Relaxed structures from a DFT study of interstitial In near the interface of amorphous Al2O3 on amorphous InGa3Zn2O8

They can include metastable forms and reference structures, such as a clean host or a free molecule. Learned potentials proposed many of the starting structures, and made any amorphous part.

A periodic cell (Al104Ga60In21O316Zn40, charge +1), relaxed in HSE06:
541
Lattice="11 11 0 -11 11 0 0 0 25.3497" pbc="T T T"
Ga -2.639 3.933 0.217
O -3.144 9.357 0.216
O 7.866 9.373 0.213
Ga -2.632 14.936 0.208
O 0.266 9.903 0.27
O 0.275 20.91 0.277
In 2.528 3.896 0.379
In 2.528 14.912 0.393
O -5.396 7.198 0.703
O 5.635 7.197 0.727
Zn -3.482 11.298 0.674
Zn 7.531 11.312 0.696
Zn -7.413 11.682 0.663
Zn 3.576 11.706 0.666
Ga -1.427 9.084 0.918
Ga -5.46 16.242 0.915
Ga 5.537 16.246 0.946
Ga -1.419 20.096 0.916
Ga 3.408 7.327 0.964
Ga 3.442 18.344 0.981
O -2.072 5.494 1.139
O 3.683 5.467 1.099
O -2.052 16.493 1.122
O 3.681 16.475 1.121
In -0.045 6.191 1.219
O 1.494 7.717 1.167
O -5.217 14.184 1.18
O 5.784 14.197 1.197
In -0.025 17.2 1.216
O 1.514 18.725 1.17
O -2.016 2.864 1.595
O -2.028 13.86 1.591
O 0.341 1.006 1.737
Zn -0.067 2.893 1.655
O 3.263 10.154 1.745
O 0.331 12 1.727
O -8.035 13.313 1.659
O 2.956 13.325 1.669
Zn -0.074 13.891 1.65
O -7.728 10.14 1.756
Zn -9.568 9.695 1.889
Zn 1.427 9.702 1.878
O -2.031 10.542 2.127
O 8.976 10.551 2.138
O -4.73 11.354 2.173
O 6.281 11.372 2.188
O 0.718 4.505 2.349
O -1.135 7.8 2.327
O 0.725 15.501 2.336
O -1.125 18.806 2.312
Ga -4.965 13.095 2.592
Ga 6.041 13.113 2.616
O 3.915 7.833 2.71
Zn -2.696 17.439 2.727
O -5.02 5.527 2.785
Zn -2.712 6.415 2.764
O -7.076 7.833 2.756
O -5.016 16.508 2.754
O -3.762 8.003 3.113
O 7.244 8.022 3.072
Ga -0.725 11.389 3.116
Ga 10.28 11.4 3.129
Ga 5.608 7.299 3.221
Zn -2.311 3.682 3.272
Ga -5.399 7.299 3.325
Zn -2.347 14.682 3.256
Ga 3.842 9.931 3.447
In -3.729 10.012 3.446
Ga -8.188 13.025 3.438
Ga -7.161 9.899 3.467
In 7.284 10.023 3.465
Ga 2.81 13.048 3.453
O 0.361 9.849 3.587
O 0.363 20.852 3.589
O -6.357 13.544 3.836
Zn -6.247 15.573 3.849
O 0.948 6.752 3.914
O -3.745 13.444 3.941
O 7.275 13.469 3.939
O 4.643 13.56 3.855
Zn 4.762 15.593 3.904
O 0.951 17.762 3.89
Ga -0.299 8.093 3.958
Ga -0.303 19.096 3.953
Ga 1.252 4.848 4.077
O -8.148 11.378 4.149
O 2.849 11.392 4.143
Ga 1.25 15.856 4.064
Zn 2.809 7.168 4.248
O -1 1.851 4.285
O -2.308 5.248 4.306
O -1.01 12.832 4.277
O -2.314 16.259 4.263
Zn 2.801 18.164 4.309
O -5.588 9.782 4.392
O 5.411 9.819 4.373
O 1.762 2.984 4.557
O 1.739 13.985 4.569
O 3.111 5.237 4.658
O 3.093 16.231 4.667
O -2.401 10.673 4.928
O 8.61 10.694 4.95
O -8.046 8.945 5.033
O 2.956 8.942 4.987
O 5.146 7.268 5.067
Zn 1.588 10.346 5.105
Zn -9.422 10.353 5.118
O -5.875 7.237 5.155
Ga -2.7 12.516 5.201
Ga 8.293 12.537 5.209
Ga -5.5 13.468 5.525
Ga 5.458 13.471 5.562
O -5.111 15.281 5.584
O 5.887 15.277 5.624
O -1.003 19.024 5.618
O -0.949 8.041 5.651
O 0.53 4.709 5.83
Zn -0.299 13.933 5.821
O 0.503 15.728 5.801
Zn -0.311 2.922 5.868
Ga 4.621 8.879 5.92
Ga -6.383 8.873 5.971
O -4.348 12.185 6.148
O 6.634 12.188 6.121
In -3.212 16.028 6.138
In -3.208 4.981 6.199
Zn 4.763 5.902 6.286
Zn 4.792 16.88 6.425
O -2.252 2.869 6.506
In 2.435 3.845 6.489
O -2.262 13.893 6.465
In 2.421 14.9 6.506
Zn -0.261 6.336 6.599
Zn -0.278 17.355 6.574
In -1.921 9.567 6.67
In 9.124 9.601 6.698
O 0.602 10.325 6.712
O -6.932 13.476 6.718
O 4.02 13.463 6.732
O 0.535 21.296 6.689
O -6.437 10.462 7.006
O 4.539 10.456 6.964
O -3.916 9.165 7.239
O 7.096 9.198 7.213
O 0.963 2.473 7.446
Ga -4.665 10.826 7.41
Ga 6.304 10.838 7.372
O 0.929 13.52 7.438
O -1.842 16.71 7.448
O -1.842 5.75 7.46
O 1.31 18.066 7.469
O 1.255 7.096 7.561
O -4.716 17.05 7.558
O 3.611 5.144 7.676
O -4.711 6.012 7.67
O 4.22 8.056 7.729
Zn 1.502 11.667 7.737
O 3.605 16.105 7.742
O -6.79 8.057 7.788
Ga 0.833 8.808 7.809
Zn -9.546 11.577 7.805
Ga 0.844 19.755 7.773
O -2.17 11.279 7.998
O 8.854 11.27 8.105
Ga -6.559 12.898 8.406
Ga 4.423 12.931 8.437
In -2.935 13.223 8.404
O -0.918 8.989 8.547
In 8.033 13.232 8.497
O -0.897 19.829 8.46
Ga 3.863 9.787 8.627
Zn 2.847 6.779 8.706
In 6.18 7.852 8.732
Ga -7.139 9.786 8.662
O -4.859 12.203 8.724
O 6.109 12.183 8.695
Ga -5.717 15.938 8.742
Zn 2.846 17.7 8.706
In -4.832 7.816 8.792
O -8.975 9.565 8.874
O -7.849 11.745 8.887
O 3.136 11.725 8.851
O 2.064 9.464 8.956
Ga 5.431 15.834 8.96
O -3.891 3.999 9.08
O -3.991 15.037 9.088
Ga 0.356 2.756 9.206
Zn -2.239 5.155 9.235
Ga 0.324 13.74 9.208
Zn -2.227 16.168 9.221
O -1.355 3.239 9.539
O -1.41 14.218 9.529
O -5.51 9.706 9.62
O 5.476 9.714 9.6
O 0.257 11.86 9.643
O -6.573 14.335 9.594
O 4.451 14.302 9.647
O 0.258 0.886 9.695
Ga -1.361 10.836 9.678
Ga 9.584 10.974 9.814
O 1.58 3.979 9.85
O 4.84 6.328 9.913
O 1.556 14.931 9.883
O -3.232 18.301 9.929
Ga -1.517 18.925 9.915
O -6.142 6.3 9.988
O -3.208 7.301 9.978
Ga -1.495 7.923 9.968
O -0.89 6.251 10.32
Zn 1.943 11.038 10.349
Zn -9.054 11.065 10.382
O -0.988 17.243 10.409
O -2.713 11.877 10.538
Zn -4.665 11.183 10.613
Zn 6.29 11.263 10.552
O 8.214 12.046 10.577
O 2.045 17.888 10.613
O 2.207 6.87 10.728
Ga 3.017 3.337 10.827
Ga 3.057 14.338 10.843
O -1.159 9.45 11.033
O -1.233 20.486 10.985
In -4.63 14.311 11.079
In 0.715 5.416 11.23
In 0.679 16.378 11.207
O -8.051 9.752 11.325
O 2.989 9.794 11.356
O -8.572 12.737 11.516
O 2.437 12.723 11.511
In -1.831 2.625 11.693
Ga 4.363 6.409 11.717
In -1.792 13.417 11.734
Zn -3.179 6.321 11.766
Zn -3.158 17.379 11.752
Ga 4.451 17.352 11.792
Ga 2.165 19.233 11.887
O 3.7 4.601 12.013
Ga 2.201 8.298 11.961
O 3.57 15.649 12.049
O -0.02 3.581 12.088
O 5.34 12.026 12.071
O -0.1 14.541 12.086
O -2.903 15.457 12.143
O -2.806 4.469 12.153
O -5.684 11.826 12.184
O -4.924 6.933 12.438
O 6.035 6.926 12.371
Zn -7.319 10.978 12.622
Zn 3.739 11.105 12.552
O -0.697 1.071 12.813
Ga 1.089 1.503 12.821
Ga 1.135 12.46 12.843
Ga -1.155 20.102 12.842
Ga -1.129 9.1 12.884
O -0.639 11.982 12.871
O 3.5 7.469 13.026
O -2.484 7.834 12.988
O 0.642 8.319 13.038
O 3.478 18.45 12.981
O -2.534 18.867 12.96
O 0.6 19.291 12.978
O 0.71 5.648 13.329
O 0.674 16.616 13.299
Ga 6.207 12.859 13.423
Ga 6.695 8.24 13.536
O -9.043 11.008 13.533
Ga -4.769 12.727 13.491
Ga -4.228 8.232 13.599
O 2.051 11.016 13.553
O 8.049 13.111 13.623
O -2.914 13.049 13.666
O 6.007 14.665 13.696
Al -3.162 4.095 13.843
O 6.531 10.03 13.793
O -4.974 14.576 13.777
Al 0.15 15.035 13.847
Zn -6.853 15.115 13.8
Zn 4.129 15.123 13.785
Al 0.171 4.065 13.867
O -4.364 10.023 13.876
Al -3.149 15.057 13.884
O 1.39 2.782 14.04
O 1.379 13.772 14.036
Al 0.741 7.06 14.325
Al 0.711 18.04 14.273
O 9.721 10.023 14.427
O -1.271 9.994 14.487
O -1.454 4.039 14.607
Ga -1.512 11.899 14.646
Ga 9.451 11.947 14.575
O -1.46 15.011 14.605
O -3.493 5.603 14.814
Al -7.248 7.491 14.834
O -3.489 16.589 14.81
Al 3.776 7.491 14.86
O 4.233 5.69 15.032
O 4.214 16.699 15.024
O -5.213 7.601 15.124
O 5.798 7.599 15.111
O -7.584 9.299 15.099
O 3.436 9.286 15.135
O 5.53 12.356 15.126
Al -8.962 10.458 15.182
Al 2.079 10.454 15.196
O -5.429 12.317 15.205
O 2.131 6.808 15.319
Al 6.485 10.835 15.33
O 2.1 17.806 15.272
O -0.663 18.271 15.313
O -0.637 7.269 15.366
Al -4.467 10.805 15.419
O 3.342 3.418 15.526
O 3.32 14.428 15.522
Al -5.113 5.782 15.646
Al -2.2 6.479 15.743
Al -5.1 16.783 15.658
Al 1.514 2.511 15.821
Al 1.521 13.511 15.824
Al -2.218 17.49 15.756
O -0.434 1.912 15.866
O 0.868 4.293 15.861
Al 2.569 5.12 15.874
O 8.081 11.374 15.905
O -0.409 12.905 15.899
O 0.844 15.287 15.858
Al 2.547 16.129 15.86
Al -1.018 19.989 15.917
Al -1.008 8.977 15.994
O -2.874 11.346 15.982
O 0.699 20.642 16.049
O -2.699 8.193 16.119
O 0.732 9.642 16.054
O -8.673 11.954 16.052
O 2.343 11.957 16.064
O -2.688 19.221 16.106
Al -6.154 13.692 16.199
Al 4.826 13.694 16.179
Al -1.149 3.559 16.387
Al -1.117 14.569 16.395
O 5.791 9.792 16.543
O -5.134 15.128 16.525
O 5.857 15.12 16.494
O -5.223 9.765 16.583
Al -4.364 8.183 16.779
Al 6.65 8.213 16.757
Al -6.893 9.334 16.759
Al 4.132 9.336 16.782
O -1.953 5.177 16.948
O -1.936 16.18 16.944
O -2.841 2.871 16.964
O -6.918 7.62 17.008
O 4.124 7.621 17.037
O -2.82 13.872 16.969
O -4.266 6.354 17.203
O -4.224 17.375 17.184
Al -3.623 4.421 17.375
Al -3.601 15.417 17.381
Al -2.938 12.221 17.52
Al 8.051 12.206 17.476
O 2.66 5.286 17.618
O -8.063 10.189 17.628
O 2.963 10.196 17.648
O 2.641 16.293 17.604
O -6.612 12.941 17.684
O 4.402 12.942 17.673
O 1.633 2.572 17.768
Al 1.219 9.621 17.784
O 1.643 13.577 17.775
Al 1.188 20.617 17.787
Al -8.237 12.021 17.918
Al 2.777 12.029 17.922
O -0.723 9.121 18.099
O -0.712 20.121 18.139
O -0.582 3.475 18.192
Al 2.937 6.959 18.155
O 1.488 7.956 18.245
O -0.569 14.482 18.205
Al 2.926 17.96 18.153
O 1.482 18.954 18.247
O -4.371 11.616 18.348
O 6.632 11.613 18.341
Al 1.284 4.332 18.354
Al 1.283 15.337 18.364
Al 0.019 1.81 18.531
O -4.062 8.512 18.503
O 6.94 8.53 18.484
O -1.526 11.838 18.504
O 9.46 11.823 18.472
Al 0.035 12.813 18.535
O 0.22 5.729 18.597
O -10.01 11.222 18.58
O 0.998 11.218 18.582
O 0.221 16.737 18.616
Al -3.652 17.832 18.949
Al -1.437 5.059 18.955
Al -3.652 6.814 18.96
Al -0.154 7.433 18.963
Al -1.434 16.067 18.966
Al -0.159 18.445 18.974
O -3.397 4.778 19.098
O -1.905 6.861 19.089
O -3.39 15.78 19.098
O -1.909 17.865 19.092
Al -5.779 12.542 19.224
Al 5.233 12.549 19.218
Al -1.435 10.262 19.341
Al 9.556 10.264 19.349
Al -4.532 10.045 19.413
Al 6.473 10.057 19.401
O -6.206 9.355 19.62
O 4.809 9.356 19.631
O -7.521 11.923 19.673
O 3.492 11.935 19.672
O 3.552 6.793 19.779
O 3.56 17.786 19.769
O 1.98 4.248 20.076
O -4.946 6.431 20.114
O 6.051 6.435 20.094
O -4.95 13.904 20.137
O 6.056 13.902 20.141
O 1.988 15.249 20.078
O 0.571 1.91 20.242
O -2.928 10.106 20.217
O 8.063 10.097 20.226
O 0.585 12.905 20.247
Al -9.917 11.164 20.473
Al 1.092 11.157 20.474
Al -4.767 15.694 20.527
Al 6.233 15.689 20.537
Al -6.004 7.835 20.613
Al 4.998 7.835 20.621
O -8.821 9.741 20.588
O 2.2 9.744 20.591
O -5.199 11.454 20.63
O 5.803 11.455 20.629
O -1.122 4.701 20.68
O 0.279 7.497 20.68
Al -7.141 10.454 20.673
Al 3.878 10.469 20.675
O -1.122 15.703 20.688
O 0.269 18.502 20.694
Al 3.034 5.497 20.828
O -0.452 10.324 20.765
Al 3.04 16.499 20.83
O -0.466 21.347 20.776
Al 1.399 3.035 21.248
Al 1.409 14.035 21.249
O 4.462 4.603 21.396
O 4.46 15.593 21.397
Al 0.136 5.827 21.535
Al 1.819 8.151 21.529
O -4.657 8.635 21.546
Al -4.334 12.807 21.479
Al 6.666 12.806 21.488
Al 0.139 16.828 21.543
Al 1.811 19.156 21.533
O 6.345 8.606 21.576
O 1.892 6.255 21.928
O -7.316 8.213 21.865
O 3.687 8.202 21.874
Al -3.291 9.591 21.876
Al 7.703 9.583 21.886
O 1.897 17.262 21.926
O -3.727 4.873 22.037
O 8.341 13.348 21.973
O -2.662 13.353 21.964
O -3.73 15.884 22.031
Al -2.043 4.211 22.142
Al -2.05 15.213 22.141
O -9.902 11.418 22.267
O 1.099 11.406 22.269
O -8.224 13.449 22.252
O 2.778 13.441 22.256
O 0.509 3.988 22.394
O 0.523 14.995 22.393
O -7.003 10.93 22.475
O 4.004 10.929 22.483
Al -0.281 10.183 22.581
Al -0.282 21.192 22.587
O -1.812 9.064 22.706
Al -6.774 14.38 22.65
Al 4.223 14.377 22.658
O -1.81 20.067 22.712
O -1.125 6.036 22.77
O -3.799 11.113 22.835
O 7.196 11.111 22.844
O -5.29 13.441 22.84
O 5.71 13.442 22.847
O -1.122 17.034 22.779
O 0.902 8.833 23.03
Al -8.43 11.824 23.036
Al 2.569 11.817 23.039
O 0.908 19.845 23.035
Al -4.351 5.772 23.435
O -5.913 6.416 23.413
O 5.088 6.415 23.45
Al -4.344 16.783 23.433
Al -1.674 7.48 23.533
Al -6.712 7.929 23.468
Al 4.294 7.932 23.476
Al -5.534 10.817 23.498
Al 5.466 10.823 23.519
Al -2.466 12.377 23.455
Al 8.531 12.373 23.464
Al -1.664 18.484 23.538
O -1.679 3.77 23.938
O -0.97 11.484 23.861
O 10.032 11.489 23.871
O -1.676 14.76 23.928
O -3.345 7.119 24.014
O -3.338 18.126 24.019
Al 0.084 3.977 24.062
O -5.529 9.154 24.112
O 5.468 9.158 24.132
Al 0.088 14.977 24.059
O -6.884 14.484 24.407
O 4.111 14.488 24.415
O -8.033 8.043 24.631
O 2.958 8.04 24.627
O -8.85 11.56 24.689
O 2.144 11.559 24.69
O -4.309 4.596 24.826
Al 1.119 8.402 24.771
Al -5.233 13.584 24.756
Al 5.765 13.597 24.768
O -4.299 15.595 24.816
Al 1.133 19.409 24.775
O -5.826 11.856 24.893
O 5.17 11.869 24.905
O -3.418 12.91 24.857
O 7.581 12.917 24.865
O 0.966 5.158 25.008
O -0.668 7.713 24.98
Al -4.354 8.193 25.038
Al 6.657 8.2 25.048
O 0.971 16.159 25.002
O -0.654 18.72 24.98
O 0.569 2.606 25.066
O 0.557 13.605 25.064
Al 0.442 0.763 25.219
Al 0.434 11.762 25.211
